Calculated properties

Compound; Case; Theory; Remark; Segregation energy from the same defect in bulk CoSi (negative if bound) [eV]
diffusion of the Si self-interstitial along the coincidence interface of B20 CoSi(001) with N-terminated TiN(111); near-coincidence 6:15 cell, rotated through 0°, TiN layer under 1.5% and -2.4% in-plane strain; RPBE; "the same calculation in r2SCAN missed its lab check; an idealized interface; the defect's lowest form includes an antisite, and might come apart; not relaxed in its magnetic state; the interface was relaxed in a higher electronic state"; -5.38